Computed values

Ca4Ni11FeO16 (space group P1), neutral Ni vacancy (VNi), Ni-rich by r2SCAN+U => formation energy 0.37 eV
Cs2AgNbTe4 (space group Fddd), neutral Ag vacancy (VAg), Ag-rich by r2SCAN+rVV10 => formation energy 1.38 eV
AlTiN2 (space group P4/mmm), neutral N vacancy (VN), N-rich by r2SCAN => formation energy 3.19 eV
Er8WMo7O24 (space group P-1), neutral Mo vacancy, Mo-rich by r2SCAN+U => formation energy 0.78 eV
pyrochlore La2Hf2O7 (space group Fd-3m), neutral O vacancy (VO), O-rich by r2SCAN => formation energy 6.88 eV
KBa7Bi2SbTe3 (space group P1), neutral Te vacancy (VTe), Te-rich by r2SCAN+rVV10 => formation energy 4.60 eV
AgCu2SbTe4 (space group I-42m), neutral Cu vacancy (VCu), Cu-rich by r2SCAN+rVV10 => formation energy 0.25 eV
Ir7Al6Si8 (space group Im-3m), neutral Ir vacancy (VIr), Ir-rich by r2SCAN => formation energy -1.16 eV
RbKTa2Te2O12 (space group C222_1), neutral O vacancy (VO), O-rich by HSE06 => formation energy 2.27 eV
Ag2CuNbTe4 (space group P-42m), neutral Cu vacancy (VCu), Cu-rich by r2SCAN => formation energy 1.05 eV
Ca7Bi2S10 (space group P1), neutral S vacancy (VS), S-rich by r2SCAN => formation energy 2.74 eV
NaSr15Ir8Ta8O48 (space group P1), neutral O vacancy (VO), O-rich by r2SCAN => formation energy 4.42 eV
Ag3Ga4O8 (space group R-3m), neutral O vacancy, O-rich by r2SCAN => formation energy 0.14 eV
Li2CuVS4 (space group I-42m), neutral Cu vacancy, Cu-rich by r2SCAN => formation energy 1.40 eV
Cu2Nb3O10 (space group P2_1/c), neutral O vacancy (VO), O-rich by r2SCAN => formation energy 0.44 eV
Rb13Ag2P5 (space group P-3m1), neutral Ag vacancy, Ag-rich by r2SCAN+rVV10 => formation energy 1.43 eV